Formula & Symmetry & Case & Theory & Remark & Result \\
\hline
KRbMnF5 & Pmmm & - & B3PW91 & doubtful: it includes the strain energy of another functional's geometry & energy relative to the composition-weighted average of Rb2MnF5 and K2MnF5 in their P4/mmm forms -0.375 meV atom⁻¹ \\
Mg3La3Ir2Au & P-62m & - & DFT (r2SCAN) & - & lattice parameter along the a axis 7.630 Å; lattice constant c 4.141 Å; crystallographic density D_x 8.520 g/cc; nearest-neighbor distance averaged over all atoms 2.915 Å; shortest interatomic distance 2.777 Å \\
LaIrAl(010) surface & Pnma & 6.4 Å film & r2SCAN+SOC & - & DOS near E_F (about ±0.2 eV) 0.540 states/eV per atom \\
Ti5Ge2Bi & Fmmm & - & DFT (r2SCAN) & - & DOS near E_F (about ±0.4 eV) 0.966 states/eV per atom \\
Sc4AuZnGa2 & R-3m & neutral Sc-on-Au antisite, 32-atom cell, from the pure elements & DFT (r2SCAN) & - & E_form 2.09 eV \\
Ti3TaMo8 & Immm & - & SG4 & - & V/N 15.5 Å³/atom \\
Tl3CoCl5 & I4/mcm & neutral Tl vacancy (10-fold site), 36-atom cell, from the pure elements & DFT (PBEsol) & doubtful: it relaxed to a cell whose proportions differ from the given one's by over 8% & E_form 1.54 eV \\
Hf2Co6B & - & (111)-oriented film, about 9 Å thick (on the ordered crystal's own axes), with Ir for the outermost Co & hybrid DFT (HSE06) & doubtful & vacuum work function 5.31 eV \\
1T-SiTe2 & - & Bi_Te, 1 in 36 & TASK & doubtful & DOS near E_F (about ±0.4 eV) 0.268 states/eV per atom \\
Nb6VPt(100) surface & I4/mmm & 11.4 Å film & DFT (r2SCAN) & - & specific surface energy 2.31 J/m² \\
CrTi2ZrN4 & R3m & - & DFT (PBEsol) & - & V/N 9.7 Å³/atom \\
MgZn5O6 & P2 & Cu_Zn (site 1 of 3), 1 in 10 & WC & - & total spin magnetic moment of the cell 1 μ_B; maximum atom-resolved spin moment 0.566 μ_B \\
damiaoite (PtIn2) & - & (311) slab, 9.6 Å film & HSE12 & - & vacuum work function 4.38 eV \\
VMo3Ge5Si3 & Pm & Sb_Ge (site 1 of 5), 1 in 10 & hybrid DFT (HSE06) & - & DOS near E_F (about ±0.4 eV) 0.155 states/eV per atom \\
TiNi3Al4(100) surface & I4/mmm & 3.9 Å film & hybrid DFT (HSE06) & - & calculated band gap 0.00 eV \\
Sr6GeN2(010) surface & C2/m & 5.3 Å film & optB88-vdW & - & vacuum work function 2.25 eV \\